Calculated properties

| Compound | Symmetry | System | Theory | Remark | Specific surface energy [J m⁻²] |
|---|---|---|---|---|---|
| CsIXe$_{34}$(30-34) | No. 187 | - | r2SCAN+rVV10 | perhaps lowered by a distortion | 0.09 |
| CPaSi$_{2}$V$_{2}$(103) | No. 123 | - | PBEsol | - | 2.48 |
| Zr6Pd16Si7 | R3m | (11-20) surface | r2SCAN | - | 1.55 |
| AgBa$_{4}$F$_{4}$LiNa$_{2}$Te$_{4}$(001) | No. 115 | - | r2SCAN+rVV10 | - | 0.46 |